formula, space group, system, functional, remark, result
3C-silicon carbide, "F-43m, no. 216", "In at the C position (In_C), charge +1, 2 unpaired electrons, no free-carrier scattering", PBEsol (partly with r2SCAN force constants) + T-matrix and Boltzmann transport, "the same calculation in r2SCAN missed its lab check on dopants that give free carriers; the defect's scattering is probably a little low; leaves out scattering by the defect's spin or reorientation; may not be converged in the phonon mesh; rough, as it's largely extrapolated to long waves; rough, as its electronic state depends on the k-points", κ_lat(300 K) at a defect concentration of 1×10²¹ cm⁻³ 38.0 W m-1 K-1
B4 zinc oxide, -, "Mg at an interstitial site (Mg_i), charge +2, no free-carrier scattering, 1e20 defects/cm³", r2SCAN + T-matrix and Boltzmann transport, "this method missed its lab check on dopants that give free carriers; the defect's scattering is probably a little low; rough, as an atom is too loosely held to be harmonic", lattice thermal conductivity perpendicular to the c axis at room temperature 27.1 W m-1 K-1; lattice contribution to the thermal conductivity in the c direction at room temperature 25.1 W m-1 K-1
wurtzite indium nitride, "P6_3mc, no. 186", "Y at the In position (Y_In), neutral, 1e20 defects/cm³, averaged over directions", r2SCAN + T-matrix and Boltzmann transport, this method missed its lab check, lattice thermal conductivity at room temperature with a boundary scattering length of 20 nm 11.7 W m-1 K-1; lattice thermal conductivity at room temperature with a boundary scattering length of 100 nm 29.5 W m-1 K-1; lattice thermal conductivity at room temperature with a boundary scattering length of 1000 nm 59.4 W m-1 K-1
sapphire (alumina), -, "C at an interstitial site (C_i), charge -2, no free-carrier scattering, 1e20 defects/cm³, averaged over directions", HSE06 (partly with r2SCAN force constants) + T-matrix and Boltzmann transport, the same calculation in r2SCAN missed its lab check on dopants that give free carriers; the defect's scattering is probably a little low, lattice thermal conductivity at room temperature with a boundary scattering length of 20 nm 10.0 W m-1 K-1; lattice thermal conductivity at room temperature with a boundary scattering length of 100 nm 15.1 W m-1 K-1; lattice thermal conductivity at room temperature with a boundary scattering length of 1000 nm 21.6 W m-1 K-1
diamond cubic Si, Fd-3m, "Te on Si's site, neutral", PBEsol (partly with r2SCAN force constants) + T-matrix and Boltzmann transport, "the same calculation in r2SCAN missed its lab check; rough, as it's largely extrapolated to long waves; rough, as its electronic state depends on the k-points; sensitive to a small gap between the defect's levels", κ_lat(300 K) at a defect concentration of 1×10²¹ cm⁻³ 16.1 W m-1 K-1
monoclinic HfO2, P21/c, "B on Hf's site, charge +3, B relaxed off the site, like an interstitial beside a vacancy, no free-carrier scattering, averaged over directions", r2SCAN + T-matrix and Boltzmann transport, this method missed its lab check on dopants that give free carriers; the defect's scattering is probably a little low; the host's anharmonic force constants fit less well than usual, "lattice thermal conductivity (LTC) with 1 × 10^17 defects/cm^3 at room temperature 13.0 W m-1 K-1; κ_lat(300 K) at a defect concentration of 1×10¹⁸ cm⁻³ 13.0 W m-1 K-1; 300 K lattice thermal conductivity at a defect density of 1E19 cm-3 12.3 W m-1 K-1; lattice thermal conductivity κL (300 K, 1e20 defects/cm³) 9.05 W m-1 K-1; κ_lat(300 K) at a defect concentration of 1×10²¹ cm⁻³ 4.07 W m-1 K-1"
indium gallium zinc oxide (ZnInGaO4), "R3m, no. 160", "Co at the Zn position (Co_Zn), ordered model, neutral, 3 unpaired electrons, 1e20 defects/cm³, averaged over directions", HSE06 (partly with r2SCAN force constants) + T-matrix and Boltzmann transport, "the same calculation in r2SCAN missed its lab check; leaves out scattering by the defect's spin or reorientation; the real, disordered material conducts heat much less well", lattice thermal conductivity at room temperature with a boundary scattering length of 20 nm 5.82 W m-1 K-1; lattice thermal conductivity at room temperature with a boundary scattering length of 100 nm 10.6 W m-1 K-1; lattice thermal conductivity at room temperature with a boundary scattering length of 1000 nm 17.7 W m-1 K-1
AlSb, F-43m, "Na on Al's site, charge -2, no free-carrier scattering, 1e20 defects/cm³", PBEsol (partly with r2SCAN force constants) + T-matrix and Boltzmann transport, "the same calculation in r2SCAN missed its lab check on dopants that give free carriers; the defect's scattering is probably a little low; rough, as an atom is too loosely held to be harmonic", lattice thermal conductivity at room temperature with defect scattering from force-constant changes only 12.3 W m-1 K-1
alpha-Ga2O3, R-3c, "interstitial F, charge -1, no free-carrier scattering, 1e20 defects/cm³, averaged over directions", r2SCAN + T-matrix and Boltzmann transport, this method missed its lab check on dopants that give free carriers; the defect's scattering is probably a little low, lattice thermal conductivity at room temperature with a boundary scattering length of 20 nm 5.56 W m-1 K-1; lattice thermal conductivity at room temperature with a boundary scattering length of 100 nm 8.56 W m-1 K-1; lattice thermal conductivity at room temperature with a boundary scattering length of 1000 nm 12.7 W m-1 K-1
carbon (C), "Fd-3m, no. 227", "Ba at a substitutional site (Ba_C), charge -2, no free-carrier scattering", HSE06 (partly with r2SCAN force constants) + T-matrix and Boltzmann transport, "the same calculation in r2SCAN missed its lab check on dopants that give free carriers; from a small supercell, whose images affect the defect strongly", "lattice thermal conductivity (LTC) with 1 × 10^17 defects/cm^3 at room temperature 2570 W m-1 K-1; κ_lat(300 K) at a defect concentration of 1×10¹⁸ cm⁻³ 2370 W m-1 K-1; 300 K lattice thermal conductivity at a defect density of 1E19 cm-3 1490 W m-1 K-1; lattice thermal conductivity κL (300 K, 1e20 defects/cm³) 422 W m-1 K-1"
bixbyite In2O3, Ia-3, "P on O's site, charge +3, P relaxed off the site, like an interstitial beside a vacancy, no free-carrier scattering, 1e20 defects/cm³", r2SCAN + T-matrix and Boltzmann transport, this method missed its lab check on dopants that give free carriers; the defect's scattering is probably a little low, lattice thermal conductivity at room temperature with defect scattering from force-constant changes only 7.54 W m-1 K-1
beta-silicon nitride, -, "Fe at an interstitial site (Fe_i), neutral, 2 unpaired electrons, 1e20 defects/cm³, averaged over directions", HSE06 (partly with r2SCAN force constants) + T-matrix and Boltzmann transport, the same calculation in r2SCAN missed its lab check; leaves out scattering by the defect's spin or reorientation; may not be converged in the phonon mesh; this method makes the pure crystal's conductivity far too high, phonon thermal conductivity at room temperature including only the defect's force-constant perturbation and not its mass 138 W m-1 K-1